Relaxed structures from a DFT study of F on O's site in a stack of amorphous Al2O3 between Ru(0001) electrodes

They can include metastable forms and reference structures, such as a clean host or a free molecule. Learned potentials proposed many of the starting structures, and made any amorphous part.

A periodic cell (Al56FO83Ru75), relaxed in r2SCAN:
215
Lattice="9.7515 0 0 0.3751 9.7442 0 0.039 -0.5959 27.3026" pbc="T T T"
Ru 3.312 0.366 0.046
Ru 8.542 1.654 0.03
Ru 3.988 2.912 0.038
Ru 9.323 4.219 0.024
Ru 2.119 4.957 0.049
Ru 4.754 5.517 0.004
Ru 0.306 6.797 0.047
Ru 2.92 7.512 0.027
Ru 8.19 8.835 0.01
Ru 5.926 0.988 0.078
Ru 1.412 2.315 0.06
Ru 5.504 8.157 0.055
Ru 6.29 5.114 2.045
Ru 7.418 0.56 2.097
Ru 0.274 1.201 2.078
Ru 2.908 1.871 2.135
Ru 5.526 2.536 2.1
Ru 8.147 3.161 2.064
Ru 1.002 3.802 2.148
Ru 3.652 4.45 2.11
Ru 8.91 5.757 2.103
Ru 1.779 6.42 2.093
Ru 4.398 7.042 2.09
Ru 7.039 7.708 2.071
Ru 9.666 8.353 2.081
Ru 2.524 9.019 2.073
Ru 5.153 9.652 2.093
Ru 3.27 0.342 4.234
Ru 5.908 1.007 4.238
Ru 8.536 1.652 4.236
Ru 4.038 2.943 4.24
Ru 6.656 3.595 4.238
Ru 2.15 4.888 4.242
Ru 4.794 5.542 4.227
Ru 7.396 6.186 4.244
Ru 10.01 6.844 4.237
Ru 2.905 7.509 4.217
Ru 5.531 8.136 4.229
Ru 8.165 8.792 4.232
Ru 1.028 9.44 4.249
Ru 1.405 2.281 4.264
Ru 9.262 4.239 4.254
Ru 4.769 -0.095 6.338
Ru 1.756 6.417 6.339
Ru 7.393 0.573 6.376
Ru 0.259 1.206 6.41
Ru 2.898 1.844 6.417
Ru 5.543 2.498 6.379
Ru 8.143 3.156 6.439
Ru 1.005 3.797 6.402
Ru 3.65 4.459 6.369
Ru 6.274 5.087 6.389
Ru 8.899 5.749 6.4
Ru 4.397 7.035 6.375
Ru 7.017 7.688 6.394
Ru 9.653 8.345 6.387
Ru 2.519 9.012 6.4
Ru 5.853 0.936 8.43
Ru 4.013 2.971 8.409
Ru 2.164 4.919 8.416
Ru 4.763 5.563 8.428
Ru 2.857 7.442 8.418
Ru 8.182 8.756 8.417
Ru 1.053 9.416 8.437
Ru 3.289 0.313 8.468
Ru 8.519 1.573 8.474
Ru 1.421 2.258 8.48
Ru 6.589 3.573 8.514
Ru 9.296 4.283 8.496
Ru 7.408 6.167 8.466
Ru 10.019 6.84 8.469
Ru 5.496 8.125 8.452
O 4.793 -0.149 9.95
O 8.578 1.146 10.539
O 6.226 3.379 10.58
Al 2.643 3.97 10.622
Al 7.961 7.332 10.767
O 1.527 2.48 11.033
Al 9.514 2.493 11.111
O 9.06 4.236 11.072
Al 7.277 4.573 11.243
O 7.27 8.81 11.468
O 6.742 6.226 11.607
Al 5.212 -0.108 11.707
O 3.907 3.444 11.812
Al 7.82 0.538 12.037
O 1.993 5.034 11.972
O 9.243 6.852 12.116
Al 0.281 5.267 12.174
O 3.751 0.77 12.285
Al 5.569 2.91 12.349
O 6.228 1.255 12.387
Al 2.359 1.767 12.417
O 9.088 2.034 12.804
O 7.031 3.846 12.892
O 4.98 8.369 12.938
F 4.497 5.809 13.034
Al 5.914 6.884 13.01
Al 3.226 4.401 13.239
O 1.56 0.387 13.255
O 8.992 9.325 13.35
Al 8.892 7.629 13.704
Al 3.61 9.42 13.659
O 2.33 2.888 13.782
O 9.584 4.583 13.772
Al 9.73 0.762 14.056
Al 8.254 3.311 14.123
O 4.772 3.432 14.216
O 7.215 7.2 14.224
O 2.518 5.339 14.643
O 0.381 7.077 14.881
O 3.189 8.209 15.036
O 3.758 0.759 15.113
O 8.571 1.757 15.131
Al 0.757 5.3 15.102
Al 3.382 2.516 15.182
Al 3.576 6.49 15.44
O 7.369 4.106 15.543
O 0.525 -0.044 15.6
O 5.272 6.036 15.578
Al 5.581 4.209 15.753
Al 6.745 7.419 15.963
Al 1.265 8.031 16.122
O 1.948 2.341 16.398
O 7.982 8.733 16.407
Al 3.912 9.321 16.38
Al 7.773 0.783 16.451
O 4.025 3.59 16.548
O 9.834 4.801 16.567
O 6.237 1.469 16.804
O 2.512 6.759 16.837
O 5.319 8.362 16.836
Al 0.901 1.069 16.904
Al 8.176 4.646 17.101
O 7.546 6.413 17.295
O 2.164 -0.161 17.569
O 0.487 8.078 17.733
O 9.079 1.243 17.759
Al 2.742 3.119 17.782
O 6.224 4.056 17.752
Al 5.679 2.346 18.145
Al 8.549 7.723 18.12
Al 2.979 6.263 18.43
O 4.739 6.37 18.541
Al 5.664 7.901 18.521
O 3.941 1.982 18.606
O 8.67 4.005 18.798
O 2.581 4.63 18.82
O 1.26 2.559 18.958
O 7.232 8.607 18.988
Al 1.566 8.799 19.003
Al 5.67 5.019 19.125
Al 9.214 2.305 19.217
O 6.656 1.695 19.582
O 2.561 7.456 19.606
O 4.918 8.932 19.706
O 9.049 6.831 19.756
Al 1.66 3.859 20.128
Al 6.152 0.033 20.246
Al 3.447 1.488 20.233
O 5.053 3.824 20.185
Al 8.527 5.169 20.224
O 6.749 5.894 20.169
O 10.06 9.184 20.155
O 2.257 0.183 20.433
Al 3.602 8.277 20.825
Al 6.271 2.889 20.916
O 9.443 1.855 21.026
O 2.715 2.881 21.133
O 0.54 4.769 21.138
Al 8.914 8.088 21.077
O 7.791 3.815 21.157
O 4.84 1.031 21.267
O 7.271 -0.413 21.554
Al 0.73 0.384 21.56
O 4.884 7.331 21.794
Al 6.306 6.249 21.86
O 7.976 6.788 22.275
O 2.59 8.125 22.303
Al 8.424 2.623 22.358
O 6.504 2.388 22.587
O 9.89 8.815 22.576
Al 2.656 2.731 22.877
Al 0.6 4.806 22.939
O 1.658 1.279 22.999
Al 5.041 0.952 23.053
O 5.952 5.075 23.122
Al 7.951 -0.152 23.341
Al 4.13 7.762 23.404
O 4.221 2.448 23.561
O 9.102 3.782 23.551
O 2.141 4.241 23.571
Al 1.459 7.773 23.64
O 3.79 -0.204 23.714
O 8.673 1.409 23.692
O 0.402 6.354 23.709
Al 5.657 3.471 23.887
O 6.294 0.221 23.959
Al 8.461 6.701 24.01
O 2.965 6.753 24.317
O 5.634 7.444 24.351
Al 2.28 0.408 24.452
O 8.27 8.309 24.651
Al 5.916 5.816 24.917
Al 8.554 2.699 25.005
Al 2.88 5.131 25.038
O 1.52 8.943 24.954
O 6.803 3.034 25.145
O 4.623 4.603 25.095
O 7.643 5.7 25.147
Al 6.548 8.747 25.212
O 2.794 1.347 25.827
Ru 1.084 8.825 27.24
Ru 6.693 2.983 27.276
Ru 7.502 5.634 27.299

A periodic cell (Al56FO83Ru75), relaxed in r2SCAN:
215
Lattice="9.7515 0 0 0.3751 9.7442 0 0.039 -0.5959 27.3026" pbc="T T T"
Ru 8.524 1.646 0.035
Ru 3.97 2.904 0.042
Ru 9.306 4.212 0.031
Ru 4.74 5.511 0.006
Ru 7.447 6.223 0.004
Ru 2.903 7.502 0.036
Ru 8.173 8.828 0.018
Ru 3.294 0.357 0.053
Ru 5.907 0.979 0.082
Ru 1.393 2.307 0.065
Ru 2.103 4.951 0.05
Ru 0.289 6.788 0.054
Ru 5.486 8.148 0.058
Ru 6.271 5.105 2.05
Ru 7.397 0.551 2.103
Ru 0.253 1.193 2.084
Ru 2.888 1.863 2.139
Ru 5.506 2.527 2.105
Ru 8.126 3.151 2.071
Ru 3.634 4.442 2.113
Ru 8.89 5.748 2.11
Ru 1.759 6.411 2.098
Ru 4.38 7.033 2.095
Ru 7.019 7.699 2.077
Ru 9.646 8.344 2.089
Ru 2.504 9.01 2.08
Ru 5.133 9.642 2.098
Ru 0.982 3.793 2.151
Ru 3.246 0.333 4.238
Ru 5.883 0.996 4.244
Ru 8.51 1.642 4.24
Ru 4.013 2.932 4.244
Ru 6.632 3.585 4.243
Ru 2.128 4.877 4.246
Ru 4.771 5.532 4.233
Ru 9.983 6.833 4.241
Ru 2.883 7.5 4.221
Ru 5.509 8.125 4.237
Ru 8.14 8.781 4.239
Ru 1.382 2.271 4.268
Ru 9.237 4.229 4.258
Ru 7.372 6.176 4.254
Ru 1.005 9.43 4.251
Ru 4.74 -0.108 6.348
Ru 1.728 6.409 6.338
Ru 7.362 0.559 6.384
Ru 0.229 1.191 6.407
Ru 2.87 1.833 6.427
Ru 5.514 2.483 6.386
Ru 8.114 3.146 6.442
Ru 0.974 3.784 6.409
Ru 3.626 4.446 6.371
Ru 6.249 5.075 6.399
Ru 8.873 5.736 6.402
Ru 4.373 7.021 6.382
Ru 6.992 7.674 6.408
Ru 9.626 8.334 6.392
Ru 2.493 9.003 6.401
Ru 5.821 0.92 8.441
Ru 3.986 2.956 8.415
Ru 2.133 4.914 8.402
Ru 4.735 5.553 8.435
Ru 2.824 7.431 8.419
Ru 8.155 8.746 8.426
Ru 1.022 9.401 8.437
Ru 3.26 0.298 8.477
Ru 8.48 1.561 8.471
Ru 1.378 2.234 8.486
Ru 6.551 3.56 8.513
Ru 9.26 4.269 8.5
Ru 7.379 6.165 8.504
Ru 9.994 6.827 8.462
Ru 5.467 8.105 8.463
O 4.759 -0.2 9.957
O 8.472 1.134 10.531
O 6.076 3.407 10.592
Al 2.495 3.878 10.559
Al 7.778 7.255 10.829
O 1.402 2.393 10.98
Al 9.401 2.48 11.104
O 8.921 4.215 11.069
Al 7.136 4.582 11.287
O 7.222 8.791 11.472
Al 5.159 -0.223 11.738
O 3.71 3.253 11.759
O 6.643 6.199 11.82
O 1.843 4.94 11.902
Al 7.743 0.525 12.04
Al 9.908 5.252 12.139
O 9.179 6.857 12.091
O 3.682 0.654 12.248
Al 2.343 1.74 12.346
Al 5.448 2.842 12.286
O 6.134 1.206 12.379
O 8.994 2.04 12.797
F 4.272 5.692 12.761
O 6.903 3.783 12.914
O 4.917 8.28 13.033
O 1.504 0.37 13.221
Al 3.064 4.349 13.151
Al 5.741 6.713 13.294
O 8.943 9.356 13.366
Al 3.534 9.382 13.646
Al 8.858 7.652 13.664
O 2.213 2.827 13.764
O 9.458 4.609 13.753
Al 9.706 0.799 14.042
Al 8.177 3.312 14.113
O 4.645 3.359 14.079
O 7.224 7.257 14.294
O 2.374 5.302 14.571
O 0.347 7.117 14.864
O 3.088 8.209 15.049
O 3.721 0.738 15.097
O 8.595 1.83 15.145
Al 3.315 2.491 15.137
Al 0.626 5.325 15.082
O 5.123 5.998 15.082
Al 3.437 6.46 15.327
Al 5.472 4.22 15.444
O 7.233 4.115 15.542
O 0.533 0.017 15.604
Al 6.926 7.663 15.985
Al 1.265 8.072 16.089
O 1.98 2.395 16.418
O 8.133 8.844 16.445
Al 3.943 9.288 16.361
Al 7.862 0.873 16.486
O 4.086 3.622 16.471
O 9.666 4.848 16.531
O 6.282 1.452 16.809
O 2.508 6.709 16.802
O 5.382 8.329 16.775
Al 0.963 1.094 16.916
Al 8.035 4.656 17.143
O 7.483 6.523 17.32
O 2.222 -0.144 17.558
O 0.554 8.09 17.736
O 9.149 1.299 17.782
Al 2.821 3.159 17.774
O 6.338 4.037 17.932
Al 5.75 2.345 18.138
Al 8.629 7.744 18.179
Al 3.019 6.283 18.397
O 4.778 6.336 18.466
Al 5.784 7.822 18.486
O 4.007 2.053 18.617
O 8.758 4.041 18.826
O 2.636 4.652 18.813
O 1.345 2.579 18.972
O 7.3 8.645 18.982
Al 1.628 8.821 19.014
Al 9.309 2.358 19.232
Al 5.653 5.019 19.207
O 6.622 1.705 19.62
O 2.613 7.459 19.589
O 4.978 8.865 19.651
O 9.087 6.84 19.769
Al 1.719 3.897 20.136
Al 6.155 0.021 20.246
Al 3.461 1.52 20.23
Al 8.566 5.182 20.24
O 6.768 5.943 20.168
O 10.097 9.174 20.158
O 5.031 3.909 20.347
O 2.288 0.19 20.377
Al 3.66 8.29 20.804
Al 6.297 2.931 20.926
O 9.481 1.86 21.025
O 0.581 4.784 21.149
Al 8.936 8.098 21.092
O 2.73 2.887 21.152
O 7.816 3.837 21.17
O 4.8 0.946 21.277
O 7.285 -0.415 21.557
Al 0.77 0.37 21.56
O 4.908 7.339 21.802
Al 6.327 6.253 21.873
O 8.002 6.785 22.281
O 2.611 8.172 22.278
Al 8.446 2.616 22.355
O 6.514 2.374 22.573
O 9.904 8.815 22.579
Al 2.67 2.725 22.893
O 1.682 1.265 22.995
Al 0.619 4.803 22.952
Al 5.044 0.936 23.054
O 5.982 5.073 23.134
Al 7.961 -0.152 23.345
Al 4.148 7.768 23.404
O 4.238 2.438 23.563
O 9.116 3.778 23.551
O 2.15 4.228 23.593
Al 1.48 7.774 23.62
O 8.686 1.407 23.693
O 0.42 6.355 23.711
O 3.805 -0.211 23.755
Al 5.669 3.465 23.882
O 6.304 0.218 23.959
Al 8.48 6.701 24.02
O 2.975 6.745 24.272
O 5.646 7.436 24.358
Al 2.285 0.399 24.463
O 8.279 8.309 24.655
Al 5.933 5.806 24.921
Al 8.562 2.698 25.007
Al 2.894 5.141 25.041
O 1.528 8.928 24.951
O 6.811 3.031 25.142
O 4.631 4.602 25.092
O 7.662 5.7 25.158
Al 6.553 8.746 25.215
O 2.775 1.358 25.83
Ru 1.068 8.815 27.246
Ru 6.678 2.974 27.279

A periodic cell (Al56FO83Ru75), relaxed in r2SCAN:
215
Lattice="9.7515 0 0 0.3751 9.7442 0 0.039 -0.5959 27.3026" pbc="T T T"
Ru 8.546 1.638 0.044
Ru 9.329 4.204 0.038
Ru 4.76 5.505 0.018
Ru 7.466 6.215 0.008
Ru 2.925 7.495 0.043
Ru 8.193 8.819 0.024
Ru 3.316 0.349 0.059
Ru 5.931 0.973 0.091
Ru 1.42 2.297 0.072
Ru 3.995 2.896 0.052
Ru 2.124 4.943 0.057
Ru 0.311 6.781 0.06
Ru 5.514 8.136 0.063
Ru 7.42 0.543 2.112
Ru 0.278 1.185 2.093
Ru 2.911 1.854 2.147
Ru 5.53 2.519 2.114
Ru 8.15 3.143 2.079
Ru 3.656 4.434 2.123
Ru 6.295 5.098 2.058
Ru 8.914 5.74 2.116
Ru 1.782 6.402 2.107
Ru 4.404 7.026 2.105
Ru 7.043 7.691 2.085
Ru 9.669 8.336 2.094
Ru 2.528 9.002 2.088
Ru 5.156 9.635 2.109
Ru 1.007 3.785 2.16
Ru 3.272 0.324 4.248
Ru 8.535 1.634 4.25
Ru 4.796 5.523 4.242
Ru 10.008 6.825 4.25
Ru 2.907 7.492 4.231
Ru 5.534 8.117 4.245
Ru 8.165 8.772 4.248
Ru 5.908 0.987 4.254
Ru 1.407 2.263 4.278
Ru 4.038 2.924 4.254
Ru 6.657 3.577 4.252
Ru 9.263 4.221 4.268
Ru 2.152 4.868 4.256
Ru 7.397 6.167 4.263
Ru 1.029 9.421 4.261
Ru 4.766 -0.117 6.358
Ru 7.389 0.551 6.395
Ru 0.257 1.184 6.419
Ru 2.896 1.824 6.436
Ru 5.542 2.476 6.395
Ru 1.001 3.777 6.42
Ru 3.65 4.439 6.382
Ru 6.275 5.067 6.407
Ru 8.899 5.728 6.414
Ru 1.754 6.399 6.351
Ru 4.399 7.013 6.392
Ru 7.017 7.665 6.416
Ru 9.652 8.325 6.403
Ru 2.519 8.994 6.412
Ru 8.142 3.138 6.452
Ru 4.013 2.948 8.425
Ru 2.162 4.902 8.42
Ru 4.761 5.544 8.446
Ru 2.852 7.422 8.43
Ru 8.18 8.736 8.436
Ru 1.049 9.393 8.449
Ru 3.287 0.289 8.487
Ru 5.847 0.912 8.451
Ru 8.509 1.553 8.481
Ru 1.412 2.229 8.497
Ru 6.58 3.552 8.523
Ru 9.288 4.261 8.514
Ru 7.407 6.155 8.512
Ru 10.02 6.82 8.474
Ru 5.494 8.097 8.473
O 4.784 -0.206 9.967
O 8.525 1.145 10.542
O 6.128 3.396 10.585
Al 2.581 3.882 10.595
Al 7.828 7.25 10.836
O 1.472 2.403 11.008
Al 9.469 2.477 11.126
O 8.992 4.212 11.061
Al 7.195 4.575 11.27
O 7.256 8.792 11.454
Al 5.192 -0.22 11.75
O 3.798 3.277 11.808
O 6.689 6.192 11.813
O 1.925 4.954 11.922
Al 7.781 0.516 12.034
Al 9.979 5.248 12.142
O 9.225 6.845 12.094
O 3.715 0.653 12.265
Al 5.515 2.849 12.336
O 6.177 1.201 12.392
Al 2.382 1.744 12.392
O 9.056 2.034 12.813
F 4.356 5.703 12.84
O 6.98 3.772 12.885
O 4.965 8.282 13.05
Al 3.146 4.359 13.199
O 1.54 0.38 13.254
Al 5.807 6.715 13.298
O 8.983 9.335 13.345
O 9.537 4.592 13.749
Al 8.899 7.636 13.67
Al 3.572 9.381 13.668
O 2.278 2.851 13.787
Al 9.72 0.774 14.058
Al 8.232 3.304 14.099
O 4.731 3.386 14.183
O 7.264 7.255 14.289
O 2.443 5.33 14.588
O 0.368 7.095 14.876
O 3.74 0.752 15.112
O 8.574 1.792 15.145
Al 0.697 5.309 15.083
O 3.115 8.21 15.066
Al 3.353 2.512 15.177
O 5.212 6.034 15.219
Al 3.504 6.469 15.378
O 7.345 4.144 15.479
O 0.523 -0.025 15.605
Al 5.559 4.202 15.667
Al 6.874 7.613 15.979
Al 1.275 8.046 16.105
O 1.949 2.354 16.414
Al 3.905 9.322 16.377
Al 7.778 0.897 16.503
O 4.002 3.656 16.519
O 8.035 8.861 16.469
O 9.782 4.819 16.555
O 2.518 6.718 16.826
O 5.344 8.367 16.793
Al 0.906 1.077 16.906
O 6.246 1.579 16.875
Al 8.116 4.674 17.07
O 7.54 6.493 17.279
O 2.17 -0.161 17.573
O 6.254 4.158 17.651
O 0.511 8.067 17.734
O 9.104 1.28 17.78
Al 2.748 3.141 17.782
Al 5.681 2.456 18.236
Al 8.581 7.742 18.165
Al 2.998 6.269 18.422
O 4.762 6.401 18.512
Al 5.674 7.937 18.497
O 3.925 1.968 18.573
O 8.63 4.031 18.798
O 2.624 4.642 18.845
O 1.256 2.603 18.979
O 7.239 8.606 19.004
Al 1.578 8.803 19.003
Al 5.735 5.071 19.061
Al 9.206 2.338 19.237
O 6.748 1.676 19.596
O 2.582 7.464 19.596
O 4.922 8.962 19.687
O 9.05 6.835 19.775
O 5.183 3.699 19.94
Al 1.693 3.874 20.146
Al 6.182 0.039 20.249
Al 3.466 1.484 20.213
Al 8.538 5.171 20.24
O 6.745 5.882 20.203
O 10.071 9.174 20.162
O 2.266 0.195 20.432
Al 3.613 8.292 20.816
Al 6.327 2.869 20.911
O 9.461 1.855 21.043
O 2.784 2.905 21.129
Al 8.929 8.087 21.105
O 7.822 3.815 21.178
O 0.561 4.775 21.151
O 4.873 1.057 21.251
O 7.278 -0.422 21.573
Al 0.743 0.385 21.565
O 4.892 7.349 21.772
Al 6.318 6.278 21.888
O 7.998 6.785 22.289
O 2.596 8.132 22.293
Al 8.452 2.621 22.381
O 6.522 2.393 22.592
O 9.902 8.819 22.588
Al 2.682 2.736 22.874
Al 5.07 0.962 23.049
O 1.678 1.29 22.994
Al 0.617 4.807 22.956
O 5.937 5.072 23.106
Al 7.964 -0.151 23.364
Al 4.141 7.77 23.388
O 4.243 2.451 23.565
O 9.122 3.782 23.571
O 2.162 4.242 23.574
Al 1.477 7.774 23.643
O 3.806 -0.196 23.693
O 8.69 1.408 23.712
O 0.417 6.356 23.724
Al 5.673 3.482 23.902
O 6.307 0.228 23.976
Al 8.473 6.695 24.03
O 2.987 6.752 24.301
O 5.663 7.448 24.3
Al 2.299 0.414 24.449
O 8.279 8.305 24.666
Al 5.908 5.842 24.945
Al 8.567 2.699 25.026
Al 2.895 5.136 25.047
O 1.544 8.945 24.952
O 4.637 4.604 25.102
O 7.637 5.687 25.146
O 6.814 3.024 25.155
Al 6.547 8.739 25.218
O 2.807 1.337 25.836
Ru 6.699 2.968 27.289
Ru 1.09 8.811 27.254

A periodic cell (Al56FO83Ru75), relaxed in HSE06:
215
Lattice="9.7515 0 0 0.3751 9.7442 0 0.039 -0.5959 27.3026" pbc="T T T"
Ru 6.646 3.573 0.01
Ru 4.723 5.484 0.038
Ru 7.45 6.217 0.045
Ru 1.024 9.418 0.001
Ru 3.281 0.361 0.101
Ru 5.911 0.967 0.13
Ru 8.501 1.638 0.088
Ru 1.407 2.288 0.12
Ru 3.945 2.883 0.094
Ru 9.29 4.195 0.074
Ru 2.099 4.963 0.098
Ru 0.28 6.756 0.1
Ru 2.905 7.492 0.085
Ru 5.459 8.17 0.102
Ru 8.164 8.829 0.055
Ru 7.391 0.543 2.12
Ru 0.245 1.187 2.106
Ru 5.5 2.526 2.125
Ru 8.12 3.148 2.089
Ru 3.629 4.435 2.134
Ru 6.263 5.101 2.065
Ru 8.883 5.737 2.13
Ru 1.755 6.409 2.11
Ru 4.376 7.025 2.108
Ru 7.011 7.695 2.094
Ru 9.636 8.335 2.109
Ru 2.495 9.007 2.099
Ru 5.128 9.638 2.114
Ru 2.883 1.86 2.169
Ru 0.972 3.789 2.171
Ru 3.232 0.325 4.23
Ru 5.883 0.998 4.238
Ru 8.508 1.633 4.233
Ru 4.011 2.924 4.243
Ru 6.623 3.581 4.234
Ru 2.119 4.87 4.239
Ru 4.771 5.53 4.228
Ru 9.972 6.822 4.232
Ru 2.881 7.498 4.215
Ru 5.501 8.116 4.229
Ru 8.134 8.776 4.234
Ru 0.998 9.429 4.25
Ru 1.38 2.266 4.27
Ru 9.229 4.225 4.257
Ru 7.368 6.171 4.25
Ru 4.731 -0.113 6.315
Ru 3.618 4.441 6.345
Ru 1.72 6.397 6.309
Ru 7.355 0.558 6.357
Ru 0.219 1.191 6.383
Ru 2.862 1.824 6.404
Ru 5.517 2.481 6.36
Ru 8.107 3.139 6.413
Ru 0.97 3.778 6.385
Ru 6.249 5.069 6.369
Ru 8.869 5.732 6.374
Ru 4.368 7.013 6.356
Ru 6.984 7.663 6.378
Ru 9.626 8.321 6.364
Ru 2.485 8.999 6.372
Ru 3.283 0.279 8.402
Ru 5.792 0.898 8.381
Ru 8.478 1.542 8.427
Ru 1.362 2.232 8.445
Ru 3.99 2.955 8.358
Ru 2.138 4.899 8.351
Ru 4.727 5.537 8.374
Ru 9.973 6.819 8.396
Ru 2.829 7.416 8.354
Ru 5.449 8.131 8.393
Ru 8.163 8.742 8.362
Ru 0.988 9.397 8.378
Ru 6.538 3.568 8.467
Ru 9.256 4.279 8.45
Ru 7.382 6.156 8.456
O 4.744 -0.207 9.9
O 8.478 1.126 10.482
O 6.051 3.435 10.54
Al 2.465 3.89 10.526
Al 7.743 7.24 10.794
O 1.392 2.382 10.93
O 8.909 4.211 11.027
Al 9.389 2.475 11.068
Al 7.122 4.584 11.252
O 7.205 8.786 11.425
Al 5.14 -0.222 11.685
O 3.687 3.258 11.724
O 6.624 6.194 11.813
O 1.815 4.929 11.883
Al 7.732 0.518 11.987
Al 9.88 5.244 12.115
O 9.153 6.849 12.071
O 3.664 0.655 12.213
Al 5.434 2.843 12.223
O 6.119 1.208 12.305
Al 2.331 1.747 12.317
F 4.236 5.708 12.744
O 8.979 2.032 12.761
O 6.887 3.765 12.874
O 4.904 8.291 12.995
Al 3.047 4.346 13.131
O 1.494 0.377 13.199
Al 5.72 6.726 13.28
O 8.931 9.351 13.324
Al 8.835 7.65 13.64
Al 3.525 9.39 13.618
O 2.203 2.823 13.744
O 9.429 4.605 13.728
Al 9.688 0.792 14.012
O 4.62 3.365 14.049
Al 8.152 3.305 14.086
O 7.202 7.277 14.292
O 2.345 5.299 14.557
O 0.322 7.117 14.854
O 3.08 8.207 15.021
O 3.709 0.734 15.078
O 8.584 1.824 15.117
Al 3.305 2.491 15.12
Al 0.595 5.321 15.057
O 5.096 5.998 15.05
Al 3.412 6.458 15.301
Al 5.45 4.223 15.406
O 7.205 4.111 15.523
O 0.521 0.013 15.588
Al 6.934 7.68 15.99
Al 1.237 8.068 16.089
Al 3.923 9.272 16.331
O 1.99 2.389 16.422
Al 7.875 0.885 16.487
O 4.088 3.616 16.453
O 9.638 4.834 16.501
O 8.133 8.858 16.454
O 6.306 1.468 16.833
O 2.517 6.722 16.797
O 5.374 8.338 16.771
Al 0.969 1.085 16.898
Al 8.018 4.656 17.132
O 7.491 6.529 17.314
O 2.214 -0.155 17.543
O 0.546 8.085 17.747
O 9.173 1.314 17.78
Al 2.834 3.157 17.775
O 6.349 4.046 17.949
Al 5.761 2.354 18.157
Al 8.621 7.739 18.201
Al 3.036 6.292 18.393
O 4.795 6.348 18.485
Al 5.765 7.852 18.486
O 4.015 2.061 18.628
O 8.771 4.047 18.828
O 2.652 4.661 18.811
O 1.367 2.596 18.987
O 7.288 8.642 18.991
Al 1.631 8.818 19.021
Al 9.337 2.371 19.239
Al 5.67 5.028 19.226
O 6.616 1.702 19.64
O 2.63 7.465 19.593
O 4.981 8.872 19.678
O 9.078 6.842 19.795
Al 1.744 3.908 20.148
Al 3.469 1.527 20.243
Al 8.569 5.173 20.247
O 6.778 5.929 20.213
O 10.114 9.159 20.182
Al 6.158 0.023 20.267
O 2.295 0.194 20.39
O 5.044 3.907 20.354
Al 3.664 8.292 20.831
Al 6.303 2.928 20.944
O 9.497 1.855 21.036
Al 8.94 8.1 21.119
O 2.741 2.892 21.173
O 7.832 3.822 21.177
O 0.597 4.784 21.164
O 4.801 0.951 21.301
O 7.296 -0.409 21.568
Al 0.783 0.365 21.579
O 4.915 7.345 21.843
Al 6.334 6.256 21.91
O 7.996 6.806 22.326
O 2.615 8.179 22.303
Al 8.459 2.614 22.37
O 6.515 2.387 22.596
O 9.906 8.823 22.605
Al 2.674 2.726 22.914
O 1.693 1.264 23.027
Al 0.625 4.809 22.97
Al 5.041 0.941 23.075
O 5.989 5.083 23.18
Al 7.965 -0.147 23.367
Al 4.154 7.771 23.443
O 4.241 2.443 23.593
O 9.121 3.784 23.564
O 2.151 4.226 23.622
O 8.681 1.418 23.719
O 0.42 6.362 23.73
Al 1.487 7.778 23.651
O 3.809 -0.208 23.787
Al 5.676 3.465 23.914
O 6.304 0.21 23.965
Al 8.484 6.717 24.06
O 2.974 6.743 24.297
O 5.633 7.436 24.438
Al 2.289 0.396 24.502
O 8.282 8.325 24.698
Al 8.559 2.724 25.027
Al 5.948 5.797 24.961
O 1.535 8.922 24.987
O 4.634 4.611 25.146
Al 2.894 5.144 25.075
O 6.811 3.048 25.181
O 7.674 5.725 25.214
Al 6.555 8.766 25.247
O 2.781 1.322 25.896
